When Ta2Ru4CoNi (P4/mmm, tetragonal) (uniaxial strain ε = -1% along [001]) is calculated with mBEEF, the density of states within about 0.2 eV of the Fermi level is 0.897 states/eV per atom and the uniaxial stress, positive in tension is -1.800 GPa.

We ran GGA-PBEsol on Co3Mo2Al (P4/mmm, tetragonal) (remark: without LO-TO splitting) and found that its highest zone-center phonon frequency is 362 cm⁻¹.

When MgCd5Se2Te4 (P3m1, trigonal) is calculated with GGA-PBEsol, the mean electron effective mass is 0.07 electron masses.

We ran PBEsol+D3(BJ) on Ba2SnO2Se2 (P21/m) and found that its calculated band gap is 1.56 eV.

When LiCdI3 (C2/m, monoclinic) (uniaxial strain ε = -0.8% along [100]) is calculated with r2SCAN+D3(BJ), the volume is 36.6 Å³ per atom.

When La2NiAlO6 (R-3) is calculated with PBEsol+SOC, the density of states within about 0.2 eV of the Fermi level is 0.298 states/eV per atom, the largest spin moment on one atom is 0.762 μB and the largest orbital moment on one atom, in size is 0.060 μB.

We ran r²SCAN on tungstic oxide (Pbcn, orthorhombic) (remark: doubtful) and found that its mean electron effective mass is 0.40 electron masses. In experiments on WO3 (P21/c), the electron mass is 0.9 m_e (298 K, approximate value).

When FePtPdNi (P2/m) is calculated with MACE-MPA-0 (machine-learned potential), the formation energy is -0.07 eV per atom.

When carbon diselenide (P42/mnm, tetragonal) (initialized in the P41212 phase) is calculated with r2SCAN+rVV10 (remark: doubtful: it includes the strain energy of another functional's geometry), the formation energy is 0.70 eV per atom.

When PbZn2O3 (Immm, orthorhombic) is calculated with GGA-PBEsol, the calculated band gap is 1.61 eV.

When HfCo6Ge6 (P6/mmm, hexagonal) ((10-10) in-plane biaxial strain of +1.6%) is calculated with PET-MAD-S 1.6 (machine-learned potential), the energy relative to the unstrained cell is 7.569 meV/atom and the mean in-plane stress, positive in tension is 5.728 GPa.

We ran DFT-LDA on NaPbCoH6 (Cm, monoclinic) (remark: doubtful: it includes the strain energy of another functional's geometry) and found that its formation energy is -0.19 eV per atom.